Simulation summary

- restructured pre-fluorinated wurtzite ZnO(10-10) carrying F, following adsorption of 6.0 HF nm⁻², 1.34 nm² surface cell: r²SCAN+rVV10 (remark: a rebuilt layer, which a real surface needn't reach; from a provisional projection) mean ICOHP of the intact back bonds to O before the modification (lifted surface Zn bonded to 2 F of the added atoms) -2.19 eV, mean ICOHP of the intact back bonds to O after the modification (lifted surface Zn bonded to 2 F of the added atoms) -2.27 eV
- initially bare α-quartz SiO2(0001), closed by siloxane bridges, after replacing 1.4 O per nm² by S, 1.44 nm² surface cell: r²SCAN+rVV10 (remark: from a provisional projection) mean ICOHP of the intact back bonds to O before the modification (surface Si bonded to 1 S of the added atoms) -9.06 eV, mean ICOHP of the intact back bonds to O after the modification (surface Si bonded to 1 S of the added atoms) -8.75 eV
- hydroxylated tetragonal SrTiO3(001) surface with SrO termination in reconstructed form, carrying OH that bridge two Sr and lattice OH, after 5.0 OH per nm² were exchanged for Br, 1.21 nm² surface cell: r²SCAN+rVV10 (remark: a rebuilt layer, which a real surface needn't reach; from a provisional projection) mean ICOHP of the intact back bonds to O before the modification (surface Ti bonded to 1 Br of the added atoms) -4.83 eV, mean ICOHP of the intact back bonds to O after the modification (surface Ti bonded to 1 Br of the added atoms) -5.06 eV
- bixbyite-structure Y2O3(111) slab, originally clean, partially S-exchanged (0.5 O per nm² replaced), 1.94 nm² surface cell: r²SCAN+rVV10 (remark: from a provisional projection) mean ICOHP of the intact back bonds to O before the modification (surface Y bonded to 1 S of the added atoms) -3.50 eV, mean ICOHP of the intact back bonds to O after the modification (surface Y bonded to 1 S of the added atoms) -3.63 eV